DFT results

Crystal & Case & Method & Remark & Result \\
\hline
bare TiO$_2$ anatase (001) & etch step CHF3(g) → CF2 (near the surface, with no covalent bond to it) + F (on 1 Ti) + H (on 1 O), with the surface's Ti-O parted (CHF3 breaking its C-F bond), 1.28 nm² surface cell & rev-vdW-DF2//r²SCAN+rVV10 & not checked against measurements; the surface is metastable, as it has a lower form & ΔE$_{ads}$ before reaction (negative if bound) -0.38 eV; reaction energy relative to the separated reactants 0.07 eV \\
Si(100)-(2×1):H, one H per surface dimer atom & reaction Si-H* + Cu(dmap)2 → Si-Cu(dmap)* + Hdmap (ligand exchange on a hydrogen-ended surface; dmap = 1-dimethylamino-2-propoxo), 1.18 nm² surface cell & rev-vdW-DF2//r²SCAN+rVV10 & not checked against measurements & adsorption energy of the reactant before it reacts (negative values mean binding) -0.66 eV; net reaction energy including product desorption, from separated reactants to separated products 0.17 eV; overall reaction energy at the best site found, separated reactants to separated products -0.13 eV; reaction energy from separated reactants to adsorbed products, before desorption -0.70 eV; ΔE$_{des}$ of the gaseous product 0.87 eV \\
hydroxylated monoclinic HfO2(001), with 7.6 bridging OH per nm² & reaction O-H* + SiH(NMe2)3 → O-SiH(NMe2)2* + HNMe2 (first ligand exchange), 1.06 nm² cell & r²SCAN+rVV10 & not checked against measurements & ΔE$_{ads}$ of the pre-reaction complex (negative when bound) -1.14 eV; reaction energy after byproduct desorption, relative to the separated reactants 0.21 eV; reaction energy ΔE at the best site sampled, with reactants and products at infinite separation -1.42 eV; reaction energy from isolated reactants to adsorbed products (before desorption) -1.12 eV; energy required to desorb the gaseous product 1.33 eV \\
m-ZrO$_2$($\bar{1}$11), clean surface & ligand transfer O* + COCl2 → O-COCl* + Cl*, which hands Cl to a top Zr atom (originally bonded to 6 O), 1.33 nm² surface cell & rev-vdW-DF2//r²SCAN+rVV10 & not checked against measurements & ΔE$_{ads}$ before reaction (negative if bound) -0.70 eV; reaction energy relative to the separated reactants -2.51 eV \\
α-cristobalite SiO$_2$(101) with a single-silanol surface concentration of 4.9 × 10¹⁴ cm⁻² & reaction O-H* + Nb(OEt)5 → O-Nb(OEt)4* + EtOH (first ligand exchange), 1.63 nm² supercell & rev-vdW-DF2//r²SCAN+rVV10 & not checked against measurements & ΔE$_{ads}$ of the pre-reaction complex (negative when bound) -1.45 eV; reaction energy after byproduct desorption, relative to the separated reactants -0.81 eV; reaction energy ΔE at the best site sampled, with reactants and products at infinite separation -1.22 eV; reaction energy from isolated reactants to adsorbed products (before desorption) -1.77 eV; energy required to desorb the gaseous product 0.96 eV \\
β-Si3N4(0001) with 6.0 OH and 6.0 NH per nm² & etch step (*N)2SiF2 + HF(g) → (*N)SiF3 + *NH (HF breaking the Si-N back bond; once the site has reacted with 1 HF; the site also has a dative bond to *NH2), 1.50 nm² cell & r²SCAN+rVV10 & not checked against measurements; the surface is metastable, as it has a lower form & ΔE$_{ads}$ prior to reaction (< 0 when bound) -0.75 eV; product energy relative to the separated reactants -1.06 eV \\
clean (10$\bar{1}$0) surface of GaN & reaction AlCl3(g) → AlCl2* + Cl* (dissociative adsorption; AlCl2 goes to the N atom and Cl to the Ga atom) at two top atoms that face each other across a trough (bare Ga and bare N), 1.32 nm² surface cell & r²SCAN+rVV10 & not checked against measurements & adsorption energy of the reactant before it reacts (negative values mean binding) -3.42 eV; reaction energy from separated reactants to product -3.27 eV \\
α-Al$_2$O$_3$(0001) bearing 15.3 bridging OH per nm² (hydroxylated) & reaction O-AlH2(NMe3)* + H2O → O-AlH(OH)(NMe3)* + H2 (co-reactant's ligand exchange; following O-H* + AlH3(NMe3) → O-AlH2(NMe3)* + H2; the grafted Al is bonded to one O and one OH of the surface), 1.37 nm² supercell & r²SCAN+rVV10 & not checked against measurements & ΔE$_{ads}$ of the pre-reaction complex (negative when bound) -0.71 eV; reaction energy after byproduct desorption, relative to the separated reactants -1.30 eV; reaction energy ΔE at the best site sampled, with reactants and products at infinite separation -1.40 eV; reaction energy from isolated reactants to adsorbed products (before desorption) -1.41 eV; energy required to desorb the gaseous product 0.10 eV \\
zinc-blende ZnS(110) covered with one H$_2$S per outermost Zn, of which one third are split into SH and H & reaction S-H* + SiH3(NiPr2) → S-SiH3* + HNiPr2 (first ligand exchange), 1.22 nm² surface cell & ωB97M-V//r²SCAN+rVV10 & not checked against measurements; the reference surface relaxed to a lower form & adsorption energy of the reactant before it reacts (negative values mean binding) -0.55 eV; net reaction energy including product desorption, from separated reactants to separated products 0.50 eV; overall reaction energy at the best site found, separated reactants to separated products -0.41 eV; reaction energy from separated reactants to adsorbed products, before desorption -0.76 eV; ΔE$_{des}$ of the gaseous product 1.26 eV \\
clean GaP(110) & reaction GeH4(g) → GeH3* + H* (dissociative adsorption; GeH3 goes to the Ga atom and H to the P atom) at two bonded surface atoms (bare Ga and bare P), 1.25 nm² cell & r²SCAN+rVV10 & not checked against measurements & ΔE$_{ads}$ of the pre-reaction complex (negative when bound) -0.41 eV; reaction energy ΔE (separated reactants → product) -0.18 eV; reaction energy from separated reactants to product at the most stable site found -0.95 eV \\
Ge(110) surface with each topmost Ge atom bonded to one H atom & etch step (*Ge)(*GeH)2Ge• + COF2(g) → (*Ge)(*GeH)2GeF + COF(g) (the dangling bond taking F from COF2), 1.36 nm² surface cell & HSE06-D3(BJ)//r²SCAN+rVV10 & not checked against measurements & ΔE$_{ads}$ prior to reaction (< 0 when bound) -0.17 eV; reaction energy ΔE$_r$ (free reactants → free products) 0.54 eV; reaction energy from separated reactants to adsorbed products 0.36 eV; E$_{des}$ of the gaseous product 0.18 eV \\
bare InAs(110) & etch step HF(g) → F (on 1 In) + H (on 1 As) (HF splitting its H-F bond, starting over In and As), 1.57 nm² cell & r²SCAN+rVV10 & not checked against measurements & ΔE$_{ads}$ prior to reaction (< 0 when bound) -0.58 eV; product energy relative to the separated reactants -0.42 eV; energy of the same dissociation relative to the separated reactants, product in its lowest-energy structure found even if bonded otherwise than in the equation -0.61 eV \\
hydrogen-passivated Si$_{0.5}$Ge$_{0.5}$(100)-2×1 surface with a single H bonded to every dimer atom & etch step H2O2(g) → H2O (near the surface, with no covalent bond to it) + O (on a further Si and a further Si), with the surface's Si-Si parted (the first reaction of H2O2 near the Si-Ge back bond of (*Ge)2(*GeH)SiH), near the site: one Ge that starts bonded to Si at 2.39, Si at 2.40, Si at 2.44 and Ge at 2.45 Å, 1.22 nm² cell & r²SCAN+rVV10 & not checked against measurements; one random arrangement of the alloy & ΔE$_{ads}$ prior to reaction (< 0 when bound) -0.31 eV; product energy relative to the separated reactants -5.01 eV \\
otherwise H-saturated 3C-SiC(001)-2×1 slab & reaction SiH4(g) → SiH3* + H* (dissociative adsorption) at the two atoms of one dimer (bare Si and bare Si), 1.52 nm² surface cell & rev-vdW-DF2//r²SCAN+rVV10 & not checked against measurements & adsorption energy of the reactant before it reacts (negative values mean binding) -0.44 eV; reaction energy from separated reactants to product -2.78 eV \\
tungsten (110) surface with half a monolayer of oxygen adsorbed in three-fold hollows in a (2×1) pattern & reaction AlMe3 → AlMe2* + Me* (dissociative adsorption), 1.13 nm² surface cell & rev-vdW-DF2//r²SCAN+rVV10 & not checked against measurements; a more strongly bound state lies off this path & adsorption energy of the reactant before it reacts (negative values mean binding) -0.90 eV \\
otherwise bare InP(111)A-(2 × 2) surface & reaction AsH3(g) + CH3* → AsH2* + CH4(g) (exchange with a surface group; the molecule's H atom bonds to the surface group's C atom, and the rest of the molecule stays on the surface) at a surface In atom, H adsorbed on a neighbouring P atom, 1.80 nm² slab cell & r²SCAN+rVV10 & not checked against measurements & adsorption energy of the reactant before it reacts (negative values mean binding) -0.47 eV; net reaction energy including product desorption, from separated reactants to separated products -1.16 eV; reaction energy from separated reactants to adsorbed products, before desorption -1.34 eV; ΔE$_{des}$ of the gaseous product 0.17 eV \\